PBEsol gives AlSr [R3̄m, no. 166] a formation energy from the elements of -0.2 eV/atom.
r2SCAN predicts that Sr4PbO6 [R-3c] has a formation energy from the elements of -2.5 eV/atom.
vdW-DF-C09 gives HfTiZr2Se2O10 [Cm] (remark: doubtful: it includes the strain energy of another functional's geometry) a formation energy from the elements of -2.6 eV/atom.
PET-OMAD-S (machine-learned potential) gives ordered Ag₃TeSe₃Br₀.₅Cl₀.₅ [R3m, no. 160] a formation energy from the elements of -0.1 eV/atom.